formula; system; method; remark; thermochemical threshold at 0 K [eV]
gas-phase dissociative ionization e⁻ + AlMe2(dmp) → AlMe2 + dmp⁺ (rearranged) + 2 e⁻; dmp: 3-dimethylaminopropyl; CCSD(T)//ωB97X-D3(BJ); not checked against measurements; 9.39
the gas-phase dissociative ionization e⁻ + ScCp2H → ScCp2⁺ + H + 2 e⁻; -; r2SCAN-D4//ωB97X-D3(BJ); not checked against measurements; 7.98